Simulation summary

Q: What does binary-encounter-Bethe (BEB) theory on Hartree-Fock orbitals with an ωB97M-V threshold give for gaseous Ru(CO)5 (name: pentacarbonylruthenium) (remark: not checked against measurements; Hartree-Fock's electronic state may differ from DFT's)?
A: The ⟨σ<sub>ion</sub> v⟩ for Maxwellian electrons at kT_e = 2 eV is 5.3e-16 m³/s, the ⟨σ<sub>ion</sub> v⟩ for Maxwellian electrons at kT_e = 3 eV is 3.3e-15 m³/s, the ⟨σ<sub>ion</sub> v⟩ for Maxwellian electrons at kT_e = 5 eV is 1.9e-14 m³/s and the ⟨σ<sub>ion</sub> v⟩ for Maxwellian electrons at kT_e = 10 eV is 9.8e-14 m³/s.